Computed values

Crystal & Case & Functional & Remark & Base-10 logarithm of the reaction rate in s⁻¹ per unoccupied site, starting from the gaseous reactant at 1 Torr and 25 °C & Base-10 logarithm of the reaction rate in s⁻¹ per unoccupied site, starting from the gaseous reactant at 1 Torr and 250 °C & Base-10 logarithm of the reaction rate in s⁻¹ per unoccupied site, starting from the gaseous reactant at 1 Torr and 600 °C & log10 of the forward rate constant (s⁻¹) at 25 °C, starting from the adsorbed reactant & log10 of the forward rate constant (s⁻¹) at 250 °C, starting from the adsorbed reactant & log10 of the forward rate constant (s⁻¹) at 600 °C, starting from the adsorbed reactant \\
\hline
Ge(111) surface with each topmost Ge atom bonded to one H atom & etch step (*Ge)GeH2Cl + HF(g) → *GeH + GeH2ClF(g) (HF breaking the last Ge-Ge back bond), in-plane cell area of 1.25 nm² & transition-state theory on r2SCAN+rVV10 & this method missed its lab check on barriers & -22.9 & -11.8 & -5.8 & -18.6 & -5.5 & 1.4 \\